First-principles data

At the the study of a defect (r2SCAN+rVV10, against HSE06's band edges) level, the point defect H_i in Ga2SeS (R3m) shows an E_f(defect) at E_F = (E_V + E_C)/2 for the most favorable chemical potentials of 1.69 eV.

According to the study of a defect (r2SCAN, against HSE06's band edges), V on Be's site in BeSi2CN2 (Cmc21) has an E_f(defect) at E_F = (E_V + E_C)/2 for the most favorable chemical potentials of 1.98 eV.

According to the study of a defect (r2SCAN+rVV10, against HSE06's band edges), the point defect H_i in Ga3Al5Sb8 (P-4) has an E_f(defect) at E_F = (E_V + E_C)/2 for the most favorable chemical potentials of 1.63 eV.

At the the study of a defect (r2SCAN, against HSE06's band edges) level, the point defect V_S in Na2Ba3HgAs2S2 (P-3m1) shows an E_f(defect) at E_F = (E_V + E_C)/2 for the most favorable chemical potentials of 1.52 eV.

At the the study of a defect (r2SCAN+rVV10, against HSE06's band edges, with one trapped carrier's self-interaction removed) level, the point defect P_S in CdBe3S4 (P2_1) shows an E_f(defect) at E_F = (E_V + E_C)/2 for the most favorable chemical potentials of 0.68 eV.

At the the study of a defect (r2SCAN, against HSE06's band edges) level, the point defect H_i in vaterite-type YBO3 (C2/c) shows an E_f(defect) at E_F = (E_V + E_C)/2 for the most favorable chemical potentials of 1.77 eV.

According to the study of a defect (r2SCAN, against HSE06's band edges), interstitial H in CdBe4Te5 (Pmn21) has an E_f(defect) at E_F = (E_V + E_C)/2 for the most favorable chemical potentials of 1.26 eV.

According to the study of a defect (r2SCAN+rVV10, against HSE06's band edges), the point defect H_i in CaSc2Te4 (P2/m) has an E_f(defect) at E_F = (E_V + E_C)/2 for the most favorable chemical potentials of 1.60 eV.

At the the study of a defect (r2SCAN, against HSE06's band edges) level, the point defect H_i in calcite (CaCO3) shows an E_f(defect) at E_F = (E_V + E_C)/2 for the most favorable chemical potentials of 1.74 eV.

At the the study of a defect (r2SCAN+rVV10, against HSE06's band edges) level, the point defect H_i in Sr5Bi2Sb2 (Cmce) shows an E_f(defect) at E_F = (E_V + E_C)/2 for the most favorable chemical potentials of 0.59 eV.

According to the study of a defect (r2SCAN, against HSE06's band edges), Ni on Cu's site in LiCuMgSiS4 (I-4) has an E_f(defect) at E_F = (E_V + E_C)/2 for the most favorable chemical potentials of 0.94 eV.

According to the study of a defect (r2SCAN, against HSE06's band edges), the point defect H_i in LiBeSb (P4/nmm) has an E_f(defect) at E_F = (E_V + E_C)/2 for the most favorable chemical potentials of 0.99 eV.

According to the study of a defect (r2SCAN, against HSE06's band edges), interstitial H in cinnabar-type HgSe (P3221) has an E_f(defect) at E_F = (E_V + E_C)/2 for the most favorable chemical potentials of 1.21 eV.

At the the study of a defect (r2SCAN, against HSE06's band edges) level, interstitial H in BP (R3m) shows an E_f(defect) at E_F = (E_V + E_C)/2 for the most favorable chemical potentials of 3.40 eV.

At the the study of a defect (r2SCAN, against HSE06's band edges) level, the point defect P_S in LiAgB2S4 (I-4) shows an E_f(defect) at E_F = (E_V + E_C)/2 for the most favorable chemical potentials of 1.69 eV.

According to the study of a defect (r2SCAN+rVV10, against HSE06's band edges), the point defect Sb_Te in Li4CdTe3 (C222_1) has an E_f(defect) at E_F = (E_V + E_C)/2 for the most favorable chemical potentials of 0.76 eV.